DFT results

GeSi4C5 (Cm) was studied in DFT-PBEsol, where its near-Fermi-level density of states (DOS, window half-width ≈ 0.2 eV) equals 0.123 states/eV per atom.
ScAlSn (I4/mmm) was studied in DFT-r2SCAN, where its near-Fermi-level density of states (DOS, window half-width ≈ 0.2 eV) equals 0.417 states/eV per atom, its Drude plasma energy ħω_p averaged over directions equals 3.631 eV, its intraband plasma frequency ωp (E ∥ ab) equals 3.536 eV, its c-axis Drude plasma frequency equals 3.814 eV, its ⟨ρλ⟩ (orientational average) equals 19.68 10⁻¹⁶ Ω m² and its ρ0λ within the basal plane equals 21.30 10⁻¹⁶ Ω m².
VCu2Al (Fm-3m) was studied in DFT-PBEsol, where its near-Fermi-level density of states (DOS, window half-width ≈ 0.2 eV) equals 0.942 states/eV per atom, its mean Fermi speed equals 2.156 10⁵ m/s, its spin polarization near the Fermi level equals 64.07 %, its VRH shear modulus G equals 51.07 GPa, its Hill-averaged Young's modulus equals 138.0 GPa and its second-order elastic constant C11 equals 173.7 GPa.
LaCu2Pt3 (Cmmm) was studied in DFT-r2SCAN, where its near-Fermi-level density of states (DOS, window half-width ≈ 0.2 eV) equals 0.417 states/eV per atom, its Drude plasma energy ħω_p averaged over directions equals 4.662 eV and its ⟨ρλ⟩ (orientational average) equals 14.38 10⁻¹⁶ Ω m².